Simulation summary

We ran r²SCAN on the substitutional-interstitial Co-N pair (Co on the Al site) in aluminium (Al) (space group Fm-3m) (108-site supercell, pair distance 1.96 Å, no shared host neighbors, N coordinated to 3 Al) and found that its magnetic moment on the Co atom is 0.06 μ_B and its magnetic moment on the N atom is 0.00 μ_B. We ran RPBE on r2SCAN geometries on Co migration by the interstitial mechanism in NbSi2 (space group P6222) and found that its μ(Co) at the transition state is 0.29 μ_B. We ran RPBE on r2SCAN geometries on Co on Ni's site in Ni3Si (space group Pm-3m) and found that its magnetic moment on the Co atom is 0.2 μ_B. We ran r²SCAN on the Co-N pair (Co on Cu's site and interstitial N) in Cu (space group Fm-3m) (108-site supercell, 1.79 Å apart, sharing 4 host neighbours, N beside 5 Cu) (remark: the functionals find different magnetic states; a lower filling of the d orbitals may be missing) and found that its magnetic moment on the Co atom is 1.56 μ_B and its magnetic moment on the N atom is 0.06 μ_B.